Simulation summary

At the LDA level, Ca4As2S [No. 156] (remark: doubtful) shows a mean density of states in a window of roughly ±0.2 eV centred on EF of 0.568 states/eV per atom.
At the AM05 level, Fe4PtNi2 [R-3m] shows a mean density of states in a window of roughly ±0.2 eV centred on EF of 1.188 states/eV per atom, a spin polarization ratio near the Fermi energy of -74.83 % and a largest atomic spin magnetic moment of 2.813 Bohr magnetons.
According to PBE, CsLaIrO4 [I4mm] (on the lattice of RbLaIrO4) has a mean density of states in a window of roughly ±0.2 eV centred on EF of 0.591 states/eV per atom.
At the SCAN level, B2 TiRh [No. 221] shows a mean density of states in a window of roughly ±0.2 eV centred on EF of 1.342 states/eV per atom and a Fermi velocity averaged over the Fermi surface of 3.613 10⁵ m/s.
At the PBE level, La2PtAuAl6 [Cm] (remark: doubtful) shows a mean density of states in a window of roughly ±0.2 eV centred on EF of 0.376 states/eV per atom.
At the LAK level, HfTi4N5 [No. 71] shows a mean density of states in a window of roughly ±0.2 eV centred on EF of 0.402 states/eV per atom.
At the PBE level, RuCoPtSi6 [No. 156] shows a mean density of states in a window of roughly ±0.2 eV centred on EF of 0.363 states/eV per atom.
According to PBE, AuBi8Sb [No. 21] (on the lattice of AuSn8Sb) has a mean density of states in a window of roughly ±0.2 eV centred on EF of 0.559 states/eV per atom.
At the PBEsol level, TaTi3Si3Ge [No. 6] shows a mean density of states in a window of roughly ±0.2 eV centred on EF of 0.598 states/eV per atom.
At the LDA level, Cu2FCl [No. 123] (remark: doubtful) shows a mean density of states in a window of roughly ±0.2 eV centred on EF of 0.043 states/eV per atom.
According to rev-vdW-DF2, Nb2Mo2CN3 [No. 156] has a mean density of states in a window of roughly ±0.2 eV centred on EF of 0.271 states/eV per atom.
At the optB86b-vdW level, Ba2CoZnS4 [No. 123] shows a mean density of states in a window of roughly ±0.2 eV centred on EF of 0.462 states/eV per atom and a spin polarization ratio near the Fermi energy of -66.54 %.
According to PBE, WAsI [P-6m2] (at 3 GPa) has a mean density of states in a window of roughly ±0.2 eV centred on EF of 0.691 states/eV per atom.
At the PBE level, Hf2S [P63/mmc] (+1.5% biaxial strain in the (11-20) plane) shows a mean density of states in a window of roughly ±0.2 eV centred on EF of 0.445 states/eV per atom, an E_strain of 6.819 meV per atom and an avg. in-plane stress (+ = tension) of 3.782 GPa.
At the PW91 level, Au6SnGe [No. 25] shows a mean density of states in a window of roughly ±0.2 eV centred on EF of 0.279 states/eV per atom.
According to LDA, TaPbS2 [No. 194] (remark: doubtful) has a mean density of states in a window of roughly ±0.2 eV centred on EF of 0.376 states/eV per atom.